Ga4IrRh3 (P4/mmm) was studied in r2SCAN (remark: metallic, and in good metals electrons carry most of the heat), where its Pugh's ratio B/G equals 3.31, its compressional wave velocity equals 5.08 km s⁻¹, its transverse sound velocity equals 2.36 km s⁻¹, its mean sound speed equals 2.66 km s⁻¹, its Debye temperature θD equals 331 K and its minimum phonon thermal conductivity equals 0.96 W/mK.

Within r2SCAN, MnV12Si3 (Pmmm) is found to have a main component Vzz of the EFG tensor at Mn of -0.33 ×10²¹ V/m², a (Vxx − Vyy)/Vzz at the Mn site of 0.43, an unsigned quadrupole coupling constant (QCC) of Mn of 2.65 MHz and a highest nuclear quadrupole resonance frequency of manganese of 0.768 MHz.

Within r2SCAN, LaY4Al5 (P4/mmm) is found to have an absorption cross section per unit volume of a small sphere in water from 400 to 700 nm of 13 μm²/μm³ and an absorption cross section per unit volume of a small sphere in water from 700 to 1350 nm of 3.0 μm²/μm³.

Al4Ta11 (P2/m) was studied in r2SCAN, where its computed Eg^SOC equals 0.00 eV.

CdSbSe2Cl (C2/m) was studied in r2SCAN+rVV10, where its 4d orbital population per Cd atom (occupied states) equals 10, its centroid of the occupied Cd 4d PDOS (E_VBM = 0) equals -8.05 eV, its 5s orbital population per Sb atom (occupied states) equals 1.9, its centroid of the occupied Sb 5s PDOS (E_VBM = 0) equals -8.17 eV, its 5p orbital population per Sb atom (occupied states) equals 2.4 and its 4p orbital population per Se atom (occupied states) equals 4.7.

Cr3Cu2SbS8 (R-3m) was studied in r2SCAN, where its 5p orbital population per Sb atom (occupied states) equals 2.4, its 3p orbital population per S atom (occupied states) equals 4.7 and its barycentre of the filled part of the S 3p band referenced to the Fermi energy equals -3.61 eV.

Bi5Ti3K (P6/mmm) was studied in r2SCAN+rVV10, where its shortest Ti–Bi distance equals 2.88 Å, its shortest Ti–Ti bond length equals 2.88 Å and its shortest K–Bi distance equals 3.94 Å.

Within r2SCAN, SrCuScSe2S (Cmcm) is found to have an n-type DOS effective mass of 0.72 m_0, a NC (300 K) of 1.5e+19 cm⁻³, an E_CB2 − E_CB1 of 0.26 eV, an effective mass of holes of 0.65 m_0, a valence band DOS mass of 0.75 m_0 and an effective density of states in the valence band at 300 K of 1.6e+19 cm⁻³.

Within r2SCAN, Zn (C2/m) is found to have a colour parameter L* of 90, a CIE a* of 0.00, a CIELAB yellow-blue coordinate b* of -5 and a chroma C* of 5.

OsMnPbO6 (P-31c) was studied in r2SCAN+U, where its shortest Mn–O distance equals 1.90 Å, its shortest Os–O distance equals 1.92 Å and its shortest Pb–O distance equals 2.50 Å.

La2ScPt3Si4 (P-4m2) was studied in r2SCAN, where its absorptive part ε2 of the interband dielectric function averaged from 800 to 2500 nm equals 23.

MnFeZn2 (P4mm) was studied in r2SCAN, where its computed energy gap equals 0.00 eV.

Within r2SCAN+U, KNa2FeO3 (Pnma) is found to have a 3p orbital population per K atom (occupied states) of 6.0, a centroid of the occupied K 3p PDOS (E_VBM = 0) of -12.93 eV, a 3d orbital population per Fe atom (occupied states) of 5.8, a centroid of the occupied Fe 3d PDOS (E_VBM = 0) of -4.61 eV, a 2p orbital population per O atom (occupied states) of 5.3 and a centroid of the occupied O 2p PDOS (E_VBM = 0) of -1.70 eV.

AlHf3B4 (Pmmm) was studied in r2SCAN, where its spectral reflectance R(λ) at 450 nm equals 51 %, its spectral reflectance R(λ) at 550 nm equals 48 %, its spectral reflectance R(λ) at 633 nm equals 48 % and its spectral reflectance R(λ) at 650 nm equals 48 %.

VCa3Br8 (R-3m) was studied in r2SCAN with spin–orbit coupling, where its orbital moment per V atom for M ∥ [−0.10 −0.20 1] equals -0.008 Bohr magnetons and its V orbital magnetic moment (spin quantization axis along a) equals -0.008 Bohr magnetons.

Hf3Zr3CoGa2 (P-62m) was studied in r2SCAN, where its shortest Hf–Co distance equals 2.54 Å and its shortest Zr–Ga distance equals 2.90 Å.